DFT-PBEsol run on BaCa2LaCu (P4/mmm, No. 123) finished: lattice constant a = 5.802 Å, lattice constant c = 5.560 Å
r²SCAN+D3(BJ) run on YCu2Sb2S2O4 (I4/mmm, No. 139) finished: lattice constant a = 3.741 Å, lattice constant c = 23.39 Å
DFT (r2SCAN) run on BaSi2 (P4332), Cd substituting for Si, 3.12% Cd finished: lattice constant a = 6.760 Å, mean distance from the doped site to its 3 nearest neighbours = 2.606 Å, change in volume per atom = 0.892 %
DFT (r2SCAN) run on ε-Ti2N (P42/mnm), Hf substituting for Ti, 12.5% Hf finished: lattice constant a = 4.991 Å, lattice constant c = 3.054 Å, mean distance from the doped site to its 3 nearest neighbours = 2.174 Å, change in volume per atom = 3.323 %
DFT (r2SCAN) run on Hf5SnSb2 (C2/c, No. 15), substitutional Al on the Sn site (Al_Sn), on 1 of 4 sublattice sites finished: lattice constant a = 12.37 Å, lattice constant b = 11.01 Å, lattice constant c = 5.621 Å, mean distance from the doped site to its 10 nearest neighbours = 2.867 Å, change in volume per atom = -0.984 %
DFT (r2SCAN) run on SrPt4Ga2 (P42/mnm) finished: lattice constant a = 7.870 Å, lattice constant c = 4.002 Å, density = 13.50 g/cm³, mean distance to the nearest neighbour = 2.625 Å, shortest distance between two atoms = 2.554 Å
DFT-PBEsol run on CsYIn2Br6 (R3, No. 146), substitutional Cl on the Br site (Cl_Br) (site 1 of 2), on 1 of 18 sublattice sites finished: lattice constant a = 8.003 Å, lattice constant c = 21.00 Å, mean distance from the doped site to its nearest neighbour = 2.582 Å, change in volume per atom = -0.629 %
DFT (r2SCAN) run on Al2NP (Pmc21, No. 26) finished: lattice constant a = 3.470 Å, lattice constant b = 6.047 Å, lattice constant c = 5.623 Å